Calculated properties

| crystal | case | theory | result |
|---|---|---|---|
| gaseous Ga(NH2NH)F2 | - | ωB97X-D3(BJ) | permanent electric dipole moment (μ) 2.05 D |
| gaseous B(CH3)2(OCHO) | - | ωB97X-D3(BJ) | permanent electric dipole moment (μ) 1.78 D |
| gaseous Mn(EtCp) | name: (ethylcyclopentadienyl)manganese | ωB97M-V without VV10//ωB97X-D3(BJ) | magnitude of the dipole moment 0.53 D |
| gaseous Al(CH3CH(CH2)CH3)2(dmap) | dmap: 1-dimethylamino-2-propoxide | PBE0-D3(BJ) | μ_D 4.75 D; orbital energy of the HOMO, ε_HOMO -6.22 eV; calculated HOMO-LUMO gap (E_LUMO − E_HOMO) 5.81 eV; ZPE 1093.7 kJ mol⁻¹; S° at 298 K 616 J/(mol K) |